First-principles data

| crystal | space group | system | functional | remark | E_form [eV] |
|---|---|---|---|---|---|
| Ga₂AlSb₃ | P3m1, no. 156 | neutral aluminum-on-antimony antisite defect (Al_Sb) (next to 3 Al and 1 Ga), 24-atom cell, from the pure elements | r²SCAN | doubtful: it includes the strain energy of another functional's geometry | 2.3 |
| GaAl2 | C2/c | neutral Al-on-Ga antisite, 36-atom cell, Ga-rich | PBEsol | - | -0.1 |
| TaNb2N3 | P-6m2 | neutral N interstitial, 24-atom cell, from the pure elements | PET-MAD-S 1.6 (machine-learned potential) | - | 4.6 |
| Ga₂TeSe | P3m1, no. 156 | neutral gallium monovacancy (V_Ga) (site 4 of 8), 48-atom cell, from the pure elements | rev-vdW-DF2 | doubtful: it includes the strain energy of another functional's geometry | 1.4 |